Calculated properties

CsCuO2 (Cmcm)
functional: DD-r2SCANH with spin-orbit coupling
excess of the least direct gap over the band gap by DD-r2SCANH: 0.27 eV

monoclinic CuMnF5 (C2/c, no. 15)
functional: DFT-r2SCAN
net magnetic moment: 0.43 μB/atom

cubic TbOsGa3 (Pm-3m, no. 221)
functional: DFT-r2SCAN
remark: 4f moments left out
net magnetic moment: 0.00 μB/atom

Tl2O3 (C2/m)
functional: DFT-r2SCAN
density: 10.05 g/cm³
energy above competing phases: 74 meV/atom
cohesive energy: 3.25 eV/atom
measured: Tl2O3 (Ia-3): density 10.2 g/cm³, cohesive energy 3.12 eV per atom (heats of formation)

ZrBr3 (C2/m)
functional: optB86b-vdW
volume: 29.8 Å³/atom

AuAlS2 (I-42d)
functional: DFT-HSE06
volume: 20.9 Å³/atom

tetragonal RbK2Mn2F7 (I4/mmm, no. 139)
functional: PBEsol+DMFT at 600 K
magnetic ions' share of the states at the poorer edge of the gap by DMFT, taken as 0 if there is no gap or a wide band sets it: 60 %
mean lasting moment of the Mn atoms by DMFT: 4.9 μB

triclinic Li2Zn2W3O12 (P1, no. 1)
functional: DFT-r2SCAN
formation energy: -2.15 eV/atom

trigonal CsNaMoO4 (P3, no. 143)
functional: r2SCANh
calculated band gap: 5.94 eV

hexagonal SbBr3Cl2 (P63/mmc, no. 194)
functional: r2SCAN+D4
net magnetic moment: 0.00 μB/atom

orthorhombic ZrSnS3 (Pnma, no. 62)
functional: DFT-r2SCAN
density: 4.07 g/cm³
energy above competing phases: -18 meV/atom
cohesive energy: 4.85 eV/atom
measured: density 4.302 g/cm³ (orthorhombic, calculated from X-ray cell)

double perovskite Pr2CoRuO6, double counting: fixed, kelvin: 600
functional: PBEsol+DMFT at 600 K with a fixed double counting, paramagnetic
remark: 4f levels left out; 4f moments left out
paramagnet's gap by DMFT: 0.3 eV
paramagnet's largest lasting local moment along one axis by DMFT: 2.7 μB
largest instantaneous local moment along one axis by DMFT: 2.78 μB

TiO2(H)
functional: r2SCAN+U
net magnetic moment: 0.00 μB/atom

TiNbMo (I4mm)
functional: DFT-r2SCAN
volume: 16.7 Å³/atom

Ag3VSe4 (P-43m)
functional: DFT-PBE
formation energy: -0.35 eV/atom

monoclinic InRe3Se4Br2 (C2/m, no. 12)
functional: r2SCAN+rVV10
density: 7.71 g/cm³
energy above competing phases: 35 meV/atom
cohesive energy: 4.59 eV/atom